Simulation summary

thermal ALD of Al3Sc on Al/Sc-terminated Al3Sc(111) from Sc(Me-amd)Cp2, then Al(CH3)3, then H2, doses: 10 Pa for 2 s then 100 Pa for 10 s then 100 Pa for 10 s, with 5 s purges, Me-amd: N,N'-dimethylacetamidinate | a mean-field microkinetic model on optB88-vdW//rev-vdW-DF2 (worse than guessing on published processes) (remark: this model missed its lab check; the model has no sink for the precursor's carbon, so any that stays limits growth; saturation is unsure, as dense layers rebuild the surface; no growth of Al3Sc, with solid ScN favoured; that may be false, as this functional puts deposition too far uphill) | net GPC (Al, 100 °C) 0.00 atoms/nm² | net GPC (Sc, 100 °C) 0.00 atoms/nm² | net GPC (Al, 200 °C) 0.00 atoms/nm² | net GPC (Sc, 200 °C) 0.00 atoms/nm²
three-step TiI4/Al(N(CH3)2)3/H2 thermal ALD process for Al3Ti on Al-terminated Al3Ti(110), doses: 10 Pa for 2 s then 100 Pa for 10 s then 100 Pa for 10 s, with 5 s purges | a mean-field microkinetic model on rev-vdW-DF2 (worse than guessing on published processes) (remark: this model missed its lab check; saturation is unsure, as dense layers rebuild the surface; etching, with solid C favoured; that may be false, as this functional puts deposition too far uphill; the amount may depend on the film's assumed reach) | net GPC (Al, 400 °C) -9.1 atoms/nm² | net GPC (Ti, 400 °C) -3.0 atoms/nm²
AB-type thermal ALD process for CoAl on CoAl(110) terminated by both Al and Co atoms (A = Co(Me-amd)2, B = Al(C2H5)3), doses: 10 Pa for 2 s then 100 Pa for 10 s, with 5 s purges, Me-amd: N,N'-dimethylacetamidinate | a mean-field microkinetic model on optB88-vdW//rev-vdW-DF2 (worse than guessing on published processes) (remark: this model missed its lab check; the model has no sink for the precursor's carbon, so any that stays limits growth; no growth of CoAl, with solid C favoured; that may be false, as this functional puts deposition too far uphill; not yet steady) | net GPC (Al, 100 °C) 0.00 atoms/nm² | net GPC (Co, 100 °C) 0.014 atoms/nm² | net GPC (Al, 200 °C) 0.053 atoms/nm² | net GPC (Co, 200 °C) 0.00 atoms/nm²
three-step RuCl4/Al(N(CH3)2)3/H2 thermal ALD process for RuAl on Al-terminated RuAl(100), doses: 10 Pa for 2 s then 100 Pa for 10 s then 100 Pa for 10 s, with 5 s purges | a mean-field microkinetic model on rev-vdW-DF2 (worse than guessing on published processes) (remark: this model missed its lab check; growth from the precursor alone may be false; by-products leave only because the model's crowding weakens their binding; unlimited, CVD-like growth from an endless supply of gas, off the film's composition; the amount may depend on the film's assumed reach; the co-reactant alone keeps depositing its own metal; the outcome rests on a by-product's vapour pressure, which is very unsure) | net GPC (Al, 400 °C) 5000 atoms/nm² | net GPC (Ru, 400 °C) 17 atoms/nm²